optB88-vdW predicts that WMoSe4 (P-6m2) has a lowest optical phonon at the zone centre (negative if imaginary) of 20.36 cm⁻¹.

PBEsol gives TaTiSi2 (Cmmm) (-2% biaxial strain in the (001) plane) a lowest optical phonon at the zone centre (negative if imaginary) of 21.39 cm⁻¹.

PET-OMat-S (machine-learned potential) predicts that FeCo2NiB4 (Pm) has a lowest optical phonon at the zone centre (negative if imaginary) of 187.1 cm⁻¹.

r2SCAN gives trigonal InGaAs$_{2}$ (P3m1, no. 156) a lowest optical phonon at the zone centre (negative if imaginary) of 48.95 cm⁻¹.

PET-MAD-S 1.6 (machine-learned potential) gives monoclinic hafnium titanate (P2$_{1}$/c, no. 14) (under uniaxial strain of -2% in the [100] direction) a lowest optical phonon at the zone centre (negative if imaginary) of -143.1 cm⁻¹.

PET-OMAD-S (machine-learned potential) predicts that orthorhombic TiNbGe$_{4}$ (Amm2, no. 38) has a lowest optical phonon at the zone centre (negative if imaginary) of 90.33 cm⁻¹.

PBEsol gives hexagonal titanium diboride (at p = 4 GPa) a lowest optical phonon at the zone centre (negative if imaginary) of 536.9 cm⁻¹.

SevenNet-0 (machine-learned potential) predicts that Sn2Ge3Si7 (P3m1) has a lowest optical phonon at the zone centre (negative if imaginary) of 32.35 cm⁻¹.

LDA gives rhombohedral SnGeTe$_{2}$ (R$\bar{3}$m, no. 166) ((0001) biaxial strain, ε = +1.2%) a lowest optical phonon at the zone centre (negative if imaginary) of -54.64 cm⁻¹.

r2SCAN gives HgZnSeTe (P3m1) a lowest optical phonon at the zone centre (negative if imaginary) of 26.69 cm⁻¹.

r2SCAN predicts that LaNi2Ge2 (I4/mmm) has a lowest optical phonon at the zone centre (negative if imaginary) of 22.55 cm⁻¹.

PBEsol predicts that trigonal gadolinium oxyselenide (P$\bar{3}$m1, no. 164) (+1.5% axial strain along [0001] at fixed cross-section) has a lowest optical phonon at the zone centre (negative if imaginary) of 100.3 cm⁻¹.

SevenNet-0 (machine-learned potential) gives tetragonal SrCaBi (I4/mmm, no. 139) a lowest optical phonon at the zone centre (negative if imaginary) of 34.78 cm⁻¹.

PBEsol predicts that trigonal GeSi$_{2}$ (P$\bar{3}$m1, no. 164) ((0001) biaxial strain, ε = +3.6%) has a lowest optical phonon at the zone centre (negative if imaginary) of 70.18 cm⁻¹.

GFN1-xTB (tight binding) predicts that wurtzite cuprous chloride (P6$_{3}$mc, no. 186) has a lowest optical phonon at the zone centre (negative if imaginary) of 50.81 cm⁻¹.

PBEsol predicts that w-boron nitride (P6$_{3}$mc, no. 186) ((10$\bar{1}$0) biaxial strain, ε = +1.6%) has a lowest optical phonon at the zone centre (negative if imaginary) of 464.2 cm⁻¹ and a mean electronic relative permittivity of 4.681. In experiments on unstrained BN (zincblende, F-43m), the electronic permittivity is 4.5.

PBEsol gives rhombohedral GaGeInO$_{4}$ (R3m, no. 160) a lowest optical phonon at the zone centre (negative if imaginary) of 49.29 cm⁻¹.

PBEsol predicts that Ti$_{2}$CSn MAX phase (P6$_{3}$/mmc, no. 194) has a lowest optical phonon at the zone centre (negative if imaginary) of 70.74 cm⁻¹.

r2SCAN gives hexagonal cadmium selenide a lowest optical phonon at the zone centre (negative if imaginary) of 33.99 cm⁻¹.

MACE-MPA-0 (machine-learned potential) gives a sheet of SnO (-1.6% biaxial strain in its plane) a lowest optical phonon at the zone centre (negative if imaginary) of 77.55 cm⁻¹.

PBE predicts that ScInN2 (R-3m) has a lowest optical phonon at the zone centre (negative if imaginary) of 124.5 cm⁻¹ and a mean electronic relative permittivity of 9.240.

SevenNet-l3i5 (machine-learned potential) predicts that monoclinic MgCd$_{2}$Cu$_{2}$HgO$_{6}$ (Cm, no. 8) has a lowest optical phonon at the zone centre (negative if imaginary) of 25.33 cm⁻¹.

PET-OMat-S (machine-learned potential) predicts that trigonal Al$_{3}$SbAs$_{2}$ (P3m1, no. 156) (sheared by +6.75% between the [11$\bar{2}$0] and [1$\bar{1}$00] axes) has a lowest optical phonon at the zone centre (negative if imaginary) of 49.89 cm⁻¹.

PBEsol gives orthorhombic silver(I) sulfide (Cmcm, no. 63) ((100) biaxial strain, ε = -2.4%) a lowest optical phonon at the zone centre (negative if imaginary) of 37.40 cm⁻¹.